| Crystal | System | Theory | Remark | Result |
|---|---|---|---|---|
| bare Si(001)-2×1 surface | reaction GeH4(g) → GeH3* + H* (dissociative adsorption) at neighbouring atoms of two dimers in one row (bare Si and bare Si), 2.36 nm² cell | transition-state theory on r²SCAN+rVV10 | this method missed its lab check on barriers | log10 of the rate constant of crossing the barrier in s⁻¹ (from the adsorbed state, 800 °C) 11.1; log10 of the rate constant of crossing the barrier in s⁻¹ (from the adsorbed state, 1000 °C) 11.3 |
| α-cristobalite SiO2(101) with 4.9 single silanols per nm² | reaction O-GaEt2* + H2O + H2O → O-GaEt(OH)* + C2H6 + H2O (co-reactant's ligand exchange; following O-H* + GaEt3 → O-GaEt2* + C2H6; the grafted Ga is bonded to one O and one OH of the surface), 1.63 nm² cell | transition-state theory on rev-vdW-DF2//r²SCAN+rVV10 | r2SCAN+rVV10 missed its lab check on barriers | log10 of the rate constant of crossing the barrier in s⁻¹ (from the adsorbed state, 100 °C) 0.5; log10 of the rate constant of crossing the barrier in s⁻¹ (from the adsorbed state, 200 °C) 3.0; log10 of the rate constant of crossing the barrier in s⁻¹ (from the adsorbed state, 300 °C) 4.6; log10 of the rate constant of crossing the barrier in s⁻¹ (from the adsorbed state, 400 °C) 5.7 |